DFT results

1. Sr6FeN5 (P6_3/mcm, No. 193): r2SCAN modulus of rigidity 31.3 GPa, E-modulus 81.3 GPa, lateral contraction ratio ν 0.30, density 4.38 g/cm^3, K 67.8 GPa, A_U 0.35
2. MnCu5Ge2 (P4/mmm): r2SCAN (remark: metallic, and in good metals electrons carry most of the heat) Pugh's ductility index (B/G) 2.97, v_l 4.67 km/s, S-wave velocity V_S 2.25 km/s, mean acoustic wave velocity 2.53 km/s, Debye temperature T_D 322 K, minimum lattice thermal conductivity κ_min 0.93 W/mK
3. C14H9LaN2O10 (P-1, No. 2): r2SCAN+rVV10 second-order elastic constant C45 4.3 GPa, second-order elastic constant C46 -14.2 GPa, second-order elastic constant C56 -3.9 GPa
4. Na3WF8 (C2/c, No. 15): r2SCAN+U m_e*[010] 5.1 m0, electron mass 14° off the c-axis 18 m0
5. Ca2PdPt3Si4 (P-4m2): r2SCAN CIELAB lightness L* 82, a* value -4, CIE 1976 b* coordinate 12, CIELAB chroma C* 12
6. Sr2Pt3Al9 (C2/c): r2SCAN EFG V_zz (Sr) 0.39 ×10²¹ V/m², EFG asymmetry parameter η at the Sr site 0.95, modulus of the strontium nuclear quadrupole coupling e²Qq/h 2.90 MHz, highest nuclear quadrupole resonance frequency of strontium 0.446 MHz
7. La3CBi (Pm-3m, No. 221): r2SCAN+rVV10 free-carrier plasma energy without interband screening 4.19 eV, lowest plasmon energy 7.72 eV, α_s (opaque sample) 53 %, daylight transmittance of a 10 nm film 55 %, ⟨ε_2^inter⟩ (800–2500 nm) 20
8. Sc3AlO (Cmmm): r2SCAN mean Bader atomic volume of scandium 13.3 Å^3, mean Bader atomic volume of aluminum 33.2 Å^3, mean Bader atomic volume of oxygen 11.8 Å^3
9. C11H12Cl2N2OS2 (P-1, No. 2): r2SCAN+rVV10 heat of formation -0.09 eV per atom
10. Y5Ru3Ga2 (I2_13, No. 199): r2SCAN R(450 nm) 53 %, R(550 nm) 52 %, R(633 nm) 51 %, R(650 nm) 51 %
11. La2RhAuGa (P2_1/m, No. 11): r2SCAN electron occupation of the 5d subshell per lanthanum atom 2.1, barycentre of the filled part of the La 5d band referenced to the Fermi energy -2.29 eV, electron occupation of the 4f subshell per lanthanum atom 0.2, barycentre of the filled part of the La 4f band referenced to the Fermi energy -1.92 eV, electron occupation of the 4d subshell per rhodium atom 8.3, barycentre of the filled part of the Rh 4d band referenced to the Fermi energy -2.60 eV
12. HgHfGeO5 (C2/c, No. 15): HSE06 theoretical bandgap 3.53 eV